Relaxed structures from a DFT study of an O vacancy near the interface of orthorhombic Hf0.5Zr0.5O2(100) on amorphous Al2O3

They can include metastable forms and reference structures, such as a clean host or a free molecule. Learned potentials proposed many of the starting structures, and made any amorphous part.

A periodic cell (Al108Hf50O361Zr50), relaxed in HSE06:
569
Lattice="11.3553 11.343 0 -11.2586 11.343 0 0 0 24.4208" pbc="T T T"
O -7.691 8.175 0.117
O 3.615 8.175 0.119
O -3.767 8.669 0.1
O 7.54 8.667 0.099
O -6.826 10.778 0.092
O 4.485 10.775 0.097
O -5.054 12.94 0.099
O 6.252 12.943 0.098
O -4.146 15.306 0.056
O 7.16 15.311 0.057
O 1.382 3.394 0.164
O -2.675 6.103 0.171
O 1.431 14.736 0.169
O -6.557 15.835 0.233
O 4.75 15.838 0.231
O -2.628 17.444 0.169
O -1.231 10.069 0.392
O 10.075 10.072 0.391
O -0.169 6.457 0.515
O -9.5 10.991 0.516
O 1.812 10.991 0.515
O -2.282 13.527 0.489
O 9.019 13.526 0.483
O -0.122 17.801 0.514
Zr -4.899 11.112 0.946
Zr 6.409 11.117 0.951
Zr -2.437 4.248 1.15
Zr 4.145 6.383 1.056
Zr -9.348 12.984 1.13
Zr 1.959 12.983 1.135
Zr -2.389 15.589 1.149
Zr 4.195 17.728 1.055
Zr -0.205 8.309 1.229
Zr -0.156 19.655 1.228
Hf 1.078 5.064 1.417
Hf 1.126 16.409 1.418
Hf -3.75 7.211 1.503
Hf -8.062 9.734 1.46
Hf 3.246 9.733 1.464
Hf 9.917 11.961 1.55
Hf -5.721 14.386 1.467
Hf 5.587 14.39 1.466
Hf -3.702 18.553 1.502
Hf -1.391 11.959 1.552
O -7.483 13.172 1.802
O 3.825 13.174 1.802
O -3.154 10.961 1.96
O 8.154 10.962 1.959
O -0.658 4.051 2.076
O 1.534 8.615 2.075
O -0.61 15.396 2.078
O 1.584 19.956 2.073
O -5.379 6.188 2.235
O 5.928 6.186 2.236
O -1.857 7.927 2.419
O -1.808 19.269 2.416
O 0.415 1.146 2.486
O 2.796 5.649 2.522
O -6.222 10.221 2.462
O 5.085 10.222 2.465
O 0.463 12.489 2.487
O 2.846 16.992 2.52
O -3.953 14.759 2.563
O 7.355 14.761 2.562
O -7.452 8.008 2.736
O 3.853 8.007 2.736
O -5.208 12.566 2.71
O 6.101 12.568 2.708
O 1.625 3.407 2.789
O -2.939 5.673 2.798
O 1.674 14.75 2.789
O -2.891 17.014 2.795
O -0.757 10.299 2.879
O -0.709 21.642 2.876
O 0.382 6.42 3.094
O -4.207 8.553 3.096
O 7.1 8.554 3.091
O -8.659 10.953 3.115
O 2.647 10.956 3.115
O 0.432 17.763 3.092
O -1.862 13.124 3.208
O 9.445 13.127 3.204
O -6.378 15.3 3.215
O 4.93 15.302 3.214
Zr -2.514 9.656 3.708
Zr 8.792 9.656 3.705
Zr -6.913 11.979 3.727
Zr 4.395 11.981 3.727
Zr -0.158 2.893 3.779
Zr 2.112 7.432 3.788
Zr -0.11 14.236 3.779
Zr 2.161 18.776 3.788
Zr -4.714 5.133 3.862
Zr -4.666 16.474 3.861
Hf 3.074 4.088 4.116
Hf -1.419 6.371 4.077
Hf -5.976 8.652 4.088
Hf 5.331 8.652 4.085
Hf -10.503 10.898 4.102
Hf 0.804 10.899 4.104
Hf -3.697 13.188 4.078
Hf 7.611 13.191 4.077
Hf 3.124 15.432 4.115
Hf -1.37 17.712 4.074
O -3.567 11.122 4.633
O 7.742 11.125 4.628
O -8.062 13.372 4.632
O 3.246 13.373 4.632
O -1.282 4.345 4.668
O -5.846 6.622 4.707
O 5.46 6.621 4.705
O 0.963 8.867 4.657
O -1.233 15.686 4.669
O 1.011 20.209 4.655
O 0.159 1.286 5.123
O 2.422 5.832 5.124
O -2.08 8.106 5.088
O -6.606 10.393 5.115
O 4.699 10.394 5.111
O 0.207 12.63 5.124
O 2.471 17.175 5.122
O -2.032 19.447 5.082
O -4.314 14.88 5.182
O 6.995 14.882 5.181
O 1.325 3.551 5.415
O -3.199 5.833 5.383
O -7.739 8.126 5.386
O 3.567 8.126 5.385
O -5.44 12.64 5.38
O 5.868 12.642 5.378
O 1.375 14.893 5.413
O -3.151 17.172 5.376
O -0.912 10.371 5.454
O -0.864 21.714 5.452
O -0.165 6.581 5.81
O -4.666 8.866 5.797
O 6.645 8.868 5.783
O -9.2 11.099 5.829
O 2.106 11.1 5.83
O -2.403 13.379 5.824
O 8.906 13.381 5.822
O -6.902 15.649 5.84
O 4.407 15.651 5.839
O -0.117 17.923 5.806
Zr -2.551 4.086 6.414
Zr 4.234 6.367 6.408
Zr -0.29 8.633 6.41
Zr -4.79 10.901 6.393
Zr 6.519 10.901 6.389
Zr -9.302 13.131 6.408
Zr 2.007 13.132 6.408
Zr -2.505 15.428 6.412
Zr 4.284 17.71 6.41
Zr -0.244 19.976 6.409
Hf 0.97 5.149 6.729
Hf -3.536 7.425 6.715
Hf -8.044 9.701 6.745
Hf 3.264 9.702 6.742
Hf -1.274 11.962 6.729
Hf 10.03 11.959 6.73
Hf -5.761 14.219 6.747
Hf 5.548 14.221 6.746
Hf 1.019 16.491 6.725
Hf -3.487 18.766 6.703
O -0.72 4.003 7.312
O -5.222 6.277 7.259
O 6.084 6.271 7.253
O 1.538 8.605 7.313
O -2.988 10.835 7.321
O 8.317 10.837 7.317
O -7.474 13.071 7.309
O 3.833 13.077 7.31
O -0.672 15.342 7.309
O 1.586 19.947 7.308
O 0.461 1.116 7.73
O 2.738 5.676 7.711
O 0.51 12.463 7.732
O 2.787 17.018 7.706
O -1.775 7.96 7.764
O -6.253 10.211 7.794
O 5.054 10.214 7.781
O -3.992 14.759 7.754
O 7.315 14.765 7.751
O -1.729 19.295 7.754
O -2.849 5.68 7.992
O -7.404 7.962 8.009
O 3.903 7.964 8.005
O -0.657 10.21 8.049
O -5.114 12.5 8.045
O 6.195 12.506 8.045
O -2.805 17.018 7.984
O -0.619 21.549 8.049
O 1.616 3.398 8.063
O 1.667 14.74 8.06
O 7.172 8.528 8.421
O 0.443 17.648 8.448
O 0.393 6.309 8.455
O -4.128 8.527 8.452
O -8.61 10.822 8.499
O 2.698 10.824 8.5
O -1.844 13.123 8.483
O 9.465 13.132 8.479
O -6.349 15.332 8.49
O 4.961 15.336 8.491
Zr -4.666 5.162 9.014
Zr 2.135 7.388 9.015
Zr -0.14 14.21 9.05
Zr -4.624 16.505 9.009
Zr 2.182 18.728 9.013
Zr -0.189 2.868 9.053
Zr -2.453 9.713 9.089
Zr 8.835 9.706 9.095
Zr -6.864 11.925 9.051
Zr 4.449 11.925 9.05
Hf -10.476 10.814 9.3
Hf 0.838 10.812 9.306
Hf -1.362 17.731 9.347
Hf 3.112 4.005 9.374
Hf -1.411 6.392 9.361
Hf -5.91 8.573 9.409
Hf 5.403 8.574 9.399
Hf -3.642 13.195 9.419
Hf 7.668 13.197 9.418
Hf 3.163 15.343 9.372
O -5.913 6.537 9.836
O 5.387 6.537 9.826
O 0.96 8.816 9.94
O 1.009 20.159 9.93
O -1.212 4.374 10.009
O -3.573 11.176 9.985
O 7.744 11.188 9.973
O -8.042 13.316 9.956
O 3.27 13.314 9.962
O -1.172 15.713 9.999
O 2.467 5.738 10.247
O 2.52 17.075 10.241
O 0.215 1.195 10.298
O 0.261 12.534 10.302
O -4.212 14.939 10.335
O 7.109 14.942 10.33
O -1.989 8.12 10.422
O -1.923 19.453 10.406
O -6.548 10.333 10.51
O 4.771 10.333 10.476
O -3.179 17.234 10.543
O -3.222 5.888 10.552
O -0.981 10.433 10.646
O 10.32 10.434 10.645
O 1.325 3.483 10.727
O -7.763 8.059 10.671
O 3.544 8.067 10.673
O -5.506 12.693 10.724
O 5.808 12.697 10.732
O 1.367 14.824 10.72
O 6.865 8.909 10.944
O -4.505 8.901 11.006
O -0.166 6.623 11.186
O -9.178 10.93 11.199
O 2.143 10.932 11.218
O -2.355 13.372 11.164
O 8.962 13.374 11.167
O -6.882 15.586 11.235
O 4.424 15.574 11.241
O -0.114 17.959 11.174
Zr -9.381 12.903 11.535
Zr 1.925 12.903 11.534
Zr 4.109 6.284 11.647
Zr 4.159 17.617 11.645
Zr -2.68 4.153 11.66
Zr -0.232 8.759 11.661
Zr -4.783 10.862 11.703
Zr 6.524 10.852 11.699
Zr -2.632 15.507 11.652
Zr -0.185 20.101 11.651
Hf 0.81 5.06 11.893
Hf 0.854 16.4 11.887
Hf -3.425 7.417 11.967
Hf -3.37 18.764 11.957
Hf -7.91 9.539 12.119
Hf 3.432 9.534 12.136
Hf -1.247 11.961 12.179
Hf 10.063 11.956 12.182
Hf 5.348 14.05 12.248
Hf -5.94 14.072 12.232
O -5.399 6.852 12.343
O 5.911 6.875 12.323
O -0.852 4.144 12.665
O 2.351 5.948 12.742
O -2.858 10.688 12.714
O 8.44 10.702 12.729
O -0.806 15.481 12.651
O 2.404 17.277 12.734
O 1.509 8.554 12.825
O -7.853 13.335 12.777
O 3.432 13.329 12.798
O 1.563 19.885 12.793
O 0.382 1.662 12.929
O 0.432 12.997 12.936
O 5.287 9.697 13.026
O -4.165 14.728 12.958
O 7.138 14.681 12.96
O -3.008 5.696 13.101
O -1.623 8.086 13.137
O -0.18 10.366 13.125
O -2.943 17.053 13.095
O -1.577 19.442 13.124
O -0.124 21.706 13.112
O -6.096 9.788 13.184
O -5.156 12.249 13.217
O 6.059 12.207 13.239
O -7.488 7.706 13.442
O 3.817 7.712 13.435
O 7.403 8.246 13.842
O -3.91 8.264 13.831
O -1.884 1.978 13.92
O 1.359 3.895 13.926
Al -5.673 7.812 13.892
Al 5.623 7.877 13.853
O -8.428 10.443 13.906
O -1.838 13.334 13.904
Al -0.305 14.342 13.941
O 1.401 15.232 13.917
Al -0.35 2.997 13.952
O 2.926 10.427 13.954
Al 2.123 7.178 14.082
Al -2.621 9.512 14.079
Al 8.649 9.522 14.091
O -6.852 15.158 14.144
Al 2.156 18.512 14.051
Al 2.882 2.922 14.202
Al 1.222 9.918 14.188
Al 2.919 14.272 14.212
O 4.448 15.154 14.15
Al 1.257 21.265 14.197
Al 7.938 14.031 14.373
Al -3.348 14.085 14.362
O 0.332 6.421 14.516
O 0.352 17.732 14.475
Al -3.634 5.727 14.748
Al -3.585 17.11 14.741
Al -1.089 18.718 14.738
O -5.381 6.087 14.794
O 5.926 6.112 14.784
Al -1.135 7.361 14.753
Al -4.849 11.668 14.844
Al 6.329 11.624 14.874
Al -7.086 9.946 15.012
Al 4.482 5.196 15.2
Al 4.515 16.532 15.207
O 1.689 8.486 15.331
Al 4.008 9.842 15.266
O 7.703 10.532 15.276
O -3.509 10.553 15.268
O 1.623 19.778 15.292
O -3.241 4.117 15.415
Al 0.961 4.982 15.418
O 2.764 5.833 15.367
O -1.245 9.054 15.411
O -3.177 15.501 15.413
Al 0.999 16.322 15.408
O 2.796 17.17 15.361
O -1.251 20.42 15.402
O -6.024 8.53 15.495
O 5.252 8.538 15.497
O 6.985 13.113 15.492
O -4.256 13.154 15.493
O -0.516 3.893 15.59
O -10.532 10.979 15.64
O 0.817 10.977 15.647
O -8.925 13.45 15.556
O 2.391 13.51 15.611
O -0.465 15.223 15.587
O -2.394 6.591 15.73
O -2.34 17.957 15.737
O -6.233 11.316 15.81
O 4.939 11.256 15.872
O -8.063 9.93 16.53
Al -9.603 12.247 16.511
Al 1.663 12.294 16.509
Al -0.249 9.946 16.6
Al -0.252 21.317 16.586
Al -1.956 3.992 16.652
Al -1.901 15.339 16.655
O 4.445 4.914 16.953
Al 6.115 8.135 17.001
Al -5.178 8.155 17.001
Al 2.378 8.812 17.001
Al -3.07 10.303 16.96
Al 8.195 10.304 16.957
O 4.487 16.253 16.959
Al 2.25 19.989 16.953
O 1.171 5.235 17.229
Al -3.932 13.331 17.189
Al 7.354 13.327 17.18
O 1.203 16.582 17.226
O -2.247 2.323 17.259
O -3.441 8.632 17.328
O 7.838 8.632 17.341
O -2.183 13.674 17.274
O -4.657 6.467 17.433
O -1.463 10.899 17.437
O 9.798 10.912 17.433
O -4.611 17.8 17.433
Al 2.92 5.698 17.465
Al -6.966 10.999 17.494
Al 2.957 17.011 17.481
Al 4.299 10.94 17.566
Al -2.747 6.883 17.675
Al -2.706 18.223 17.678
O 0.463 1.381 17.752
O 3.104 7.411 17.797
O 0.776 9.198 17.83
O -3.936 11.637 17.757
O 7.333 11.636 17.76
O 2.76 11.832 17.828
O 0.506 12.759 17.765
O 3.122 18.73 17.779
O 0.752 20.517 17.81
O -5.959 9.419 17.934
O 5.31 9.392 17.945
O -8.477 11.971 17.855
O -4.817 14.567 17.888
O 6.487 14.575 17.881
Al -5.326 16.2 17.913
Al 5.983 16.211 17.911
O -2.322 5.083 17.988
O -2.272 16.424 17.992
O -0.968 7.165 18.243
Al -1.161 12.545 18.208
Al 10.149 12.553 18.19
O -0.938 18.498 18.266
Al 0.214 5.859 18.593
Al 0.252 17.198 18.6
O -6.197 11.655 18.994
O 5.087 11.653 19.008
Al -9.625 12.421 19.176
Al 1.664 12.402 19.183
O 3.102 5.346 19.295
Al 0.063 8.345 19.299
O 3.139 16.686 19.303
Al 0.084 19.684 19.309
O 1.209 6.994 19.501
Al -4.375 11.448 19.466
Al 6.929 11.455 19.474
O 1.25 18.344 19.493
Al -6.316 9.212 19.617
Al 4.999 9.191 19.648
O 1.66 2.835 19.748
O -3.324 6.807 19.723
O 1.714 14.167 19.749
O -5.402 16.277 19.679
O 5.902 16.286 19.677
O -3.28 18.147 19.727
O -1.138 2.105 19.76
O -0.465 4.729 19.766
Al 3.049 7.232 19.761
O -8.092 9.198 19.844
O -1.085 13.444 19.775
O -0.413 16.067 19.775
Al 3.092 18.586 19.765
O -6.323 7.475 19.872
O 4.991 7.463 19.892
O 3.226 9.2 19.854
Al -2.273 5.135 19.958
O -10.789 11.186 19.989
O 0.515 11.184 19.996
O -2.506 11.504 20.038
O 8.789 11.509 20.048
Al -2.223 16.476 19.961
O -1.465 8.896 20.139
O -1.434 20.249 20.143
Al 3.036 3.881 20.239
Al 3.08 15.222 20.249
O -3.199 3.698 20.315
Al -5.001 6.462 20.347
O -6.824 14.177 20.335
O 4.481 14.182 20.342
O -3.147 15.039 20.321
Al 0.063 3.191 20.402
Al 6.311 6.447 20.356
O -4.913 10.023 20.363
O 6.395 10.026 20.364
Al -6.825 12.421 20.442
O -4.465 12.973 20.365
O 6.83 12.98 20.364
Al 0.117 14.53 20.409
O -8.503 11.88 20.505
O 2.806 11.879 20.496
Al 4.485 12.427 20.461
Al -4.996 14.719 20.482
Al 6.31 14.73 20.485
Al -2.678 13.31 20.644
Al 8.625 13.314 20.639
Al -1.074 10.586 20.669
Al 10.232 10.596 20.668
Al -9.258 10.237 20.751
Al 2.055 10.235 20.759
O 0.829 8.94 20.98
O 0.867 20.283 20.977
Al -2.396 7.695 21.147
Al -2.354 19.04 21.15
O -1.988 5.988 21.567
O -1.939 17.334 21.567
O 3.032 7.17 21.815
O 3.079 18.514 21.811
O 2.493 4.292 21.934
O 2.538 15.636 21.938
O -3.565 8.711 22.033
O 7.736 8.715 22.035
O -6.271 11.644 21.967
O 5.038 11.642 21.977
O 0.194 2.753 22.115
O -4.888 6.259 22.083
Al -5 10.301 22.114
Al 6.311 10.298 22.12
O 0.246 14.094 22.12
O -4.832 17.596 22.091
O -5.037 14.867 22.293
O 6.273 14.871 22.295
Al 0.269 8.111 22.413
O -8.527 10.092 22.42
O 2.783 10.095 22.425
O -1.027 10.558 22.421
O 10.281 10.563 22.421
O -2.535 13.404 22.411
O 8.771 13.408 22.406
O 0.511 17.7 22.45
Al 0.313 19.457 22.413
O 0.464 6.353 22.451
O -6.013 8.89 22.562
O 5.292 8.888 22.559
Al 2.123 5.899 22.65
Al 2.169 17.245 22.651
Al -7.716 8.55 22.808
Al 3.589 8.549 22.811
Al 1.77 2.976 22.911
O -1.443 7.981 22.898
Al 1.82 14.32 22.919
O -1.399 19.328 22.897
Al -4.712 7.782 23.113
Al 6.593 7.78 23.116
Al -7.63 11.482 23.108
Al 3.679 11.481 23.121
Al -1.249 5.997 23.295
Al -1.201 17.34 23.296
Al -1.135 2.467 23.421
Al -2.468 9.576 23.41
Al 8.839 9.577 23.413
O -3.895 10.861 23.401
O 7.415 10.863 23.406
O -8.545 12.941 23.387
O 2.767 12.944 23.388
Al -3.976 13.844 23.399
Al -1.085 13.808 23.425
Al 7.336 13.847 23.403
Al -5.204 16.327 23.417
Al 6.103 16.331 23.415
O -1.273 4.222 23.782
O 0.806 8.936 23.838
Al 0.234 10.673 23.827
O -1.223 15.564 23.782
O 0.852 20.28 23.837
Al 0.282 22.018 23.826
O -0.178 1.093 24.234
O -0.128 12.433 24.235
O -5.384 6.687 24.338
O 5.92 6.687 24.34
O 2.426 5.826 24.377
O 2.473 17.17 24.377
